DFT results

At the r²SCAN level, Y2H5 (P4/mmm) shows a mass density of 4.39 g cm⁻³, a ΔE vs. competing phases of 22 meV per atom, a cohesive energy of 3.57 eV per atom and a density of states at the Fermi level of 0.12 per eV per atom.
According to r2SCAN+rVV10, averaged at 300 K, ZnCd₂TeO₆ (P1̄) has a ⟨m_h*⟩ of 2.73 m0.
At the r²SCAN level, PbBa₂TeO₆ (R3̄) shows a mass density of 7.21 g cm⁻³, a ΔE vs. competing phases of -17 meV per atom and a cohesive energy of 4.73 eV per atom.
At the PBEsol, with the gap widened to HSE06's level, ScNaS₂ (P6₃/mmc) (carriers: holes) shows a high-frequency dielectric constant with the band gap corrected to the HSE06 value of 5.3 and a static dielectric constant with the band gap corrected to the HSE06 value of 16.3.
According to derived from perturbation theory for the dielectric response (r2SCAN), 2H-molybdenum(IV) selenide has a greatest of the three principal refractive indices of 3.99 and an average Born effective charge of Mo of -1.28 e.
At the PBEsol level, HgTm (Pm3̄m) shows an αK_T (PBEsol, 300 K) of 3.03 MPa/K and a (∂T/∂P)_S at 300 K from PBEsol of 6.4 K/GPa.
According to r2SCAN's bands with HSE06's correction to the gap (with spin-orbit coupling), Zn2Si2As3P (Fmm2) (temperature: 300, doping: 18) has a calculated band gap (+) or band overlap (−) with spin–orbit coupling of 0.90 eV.
According to PBEsol, Tc₃ThC (Pm3̄m) has a formation energy per atom of -0.07 eV per atom.
According to r2SCAN+rVV10, BaK₂Br₄ (I4̄2d) has a maximum electromechanical coupling coefficient k_t² of 0.2 %, a piezoelectric charge coefficient d_33 along the direction of its maximum of 4.4 pC/N, a maximum longitudinal piezoelectric constant e_33 of 0.07 C/m², a largest transverse piezoelectric stress coefficient e31,f of a film clamped in plane of 0.09 C/m², a piezoelectric voltage coefficient g_33 along the direction of its maximum of 69.7 mV m/N and a maximum energy harvesting figure of merit e31,f²/ε of 0.1 GPa.
According to r²SCAN, Th3PtCd5 (P-62m) has a magnetization M of 0.00 Bohr magnetons per atom.
According to a learned potential, on a structure that the potential relaxed and DFT didn't, WBiK₅O₄ (R3̄m) has a V_MLIP (MLIP-relaxed geometry, not DFT-relaxed) of 25.81 Å³/atom, a ΔE_f with both energy and relaxation from an ML potential instead of DFT of -1.632 eV per atom and a MLIP energy above competing phases (MLIP-relaxed structure, no DFT relaxation) of 23 meV per atom.
According to r2SCAN, for the best-conducting or the mean polarisation, Al₃MgBa₂ (R3̄m) has a lowest plasmon energy for the electric field along the most conductive direction or averaged over directions of 10.54 eV.